Computed values

Formula, Case, Theory, Remark, Result
"model SiOCH: methylated a-SiO2, 2.8 Si-CH3 nm⁻², 1.4 OH nm⁻²", "reaction O-H* + B2H6 → O-BH2* + BH3* + H2 (with further changes of bonds), 1.45 nm² supercell, gas pressure 10 Pa", transition-state theory on ωB97M-V//r2SCAN+rVV10, not checked against measurements; one patch of a glass that a learned potential made; other bonds change too; the slab may have a lower form, Arrhenius activation energy for desorption of the gaseous product at 250 °C 0.07 eV; log10 of the desorption rate constant of the gaseous product in s⁻¹ at 250 °C 12.1
a-Si3N4 with 4.3 NH2/nm² and 4.3 NH/nm², "reaction N-H* + SiMe2(C2H4CF3)(NMe2) → N-SiMe2(C2H4CF3)* + HNMe2 (SiMe2(C2H4CF3)(NMe2) = (dimethylamino)dimethyl(3,3,3-trifluoropropyl)silane), 1.16 nm² supercell, gas pressure 10 Pa", transition-state theory on ωB97M-V//r2SCAN+rVV10, not checked against measurements; its edge-sharing tetrahedra may be unusually reactive; one patch of a glass that a learned potential made; the slab has a lower form, Arrhenius activation energy for desorption of the gaseous product at 250 °C 0.34 eV; log10 of the desorption rate constant of the gaseous product in s⁻¹ at 250 °C 12.8
amorphous TiO2 with 4.1 OH per nm², "reaction O-H* + MoO2Br2 → O-MoO2Br* + HBr, 1.46 nm² cell, gas at 10 Pa", transition-state theory on HSE06-D3(BJ)//r2SCAN+rVV10, not checked against measurements; one patch of a glass that a learned potential made, Arrhenius activation energy for desorption of the gaseous product at 250 °C 0.42 eV; log10 of the desorption rate constant of the gaseous product in s⁻¹ at 250 °C 11.1
amorphous HfO2 surface with an OH density of 6.7 nm⁻², "reaction OH* + HCOOH → O2CH* + H2O, 1.19 nm² supercell, gas pressure 10 Pa", transition-state theory on optB88-vdW//r2SCAN+rVV10, not checked against measurements; an upper limit; one patch of a glass that a learned potential made, Arrhenius activation energy for desorption of the gaseous product at 250 °C 1.00 eV; log10 of the desorption rate constant of the gaseous product in s⁻¹ at 250 °C 7.3
bare Cu(111) slab, "reaction C6H6N* + H2 → aniline + H* at a full inhibitor layer of aniline (bound by aniline → C6H6N* + ½ H2; 5.4 per nm²), 1.48 nm² supercell, gas pressure 10 Pa", transition-state theory on r2SCAN+rVV10, this method missed its lab check on layers' densities and losses, "Arrhenius activation energy for desorption of the gaseous product at 250 °C 0.84 eV; base-10 logarithm of the Arrhenius A factor for release of the gaseous product from the surface, in s⁻¹, at 250 °C 18.5; log10 of the desorption rate constant of the gaseous product in s⁻¹ at 250 °C 10.4"
amorphous Al2O3 surface with an OH density of 7.2 nm⁻², "reaction O-H* + HfCl4 → O-HfCl3* + HCl, 1.11 nm² supercell, gas pressure 10 Pa", transition-state theory on r2SCAN+rVV10, not checked against measurements; one patch of a glass that a learned potential made; other bonds change too; the slab has a lower form, "Arrhenius activation energy for desorption of the gaseous product at 250 °C 0.21 eV; base-10 logarithm of the Arrhenius A factor for release of the gaseous product from the surface, in s⁻¹, at 250 °C 14.5; log10 of the desorption rate constant of the gaseous product in s⁻¹ at 250 °C 12.6"
hydroxylated monoclinic ZrO2(-111) with 4.5 bridging OH nm⁻², "reaction O-H* + Zr(NMe2)4 → O-Zr(NMe2)3* + HNMe2 (Zr(NMe2)4 = tetrakis(dimethylamido)zirconium) at a full inhibitor layer of (dimethylamino)trimethylsilane (bound by SiMe3(NMe2) + H* → SiC3H9* + C2H7N; 3.0 per nm²), less one molecule per cell,, 1.33 nm² supercell, gas pressure 10 Pa", transition-state theory on ωB97M-V//r2SCAN+rVV10, not checked against measurements; with estimated vibrations, Arrhenius activation energy for desorption of the gaseous product at 250 °C 0.74 eV; log10 of the desorption rate constant of the gaseous product in s⁻¹ at 250 °C 11.7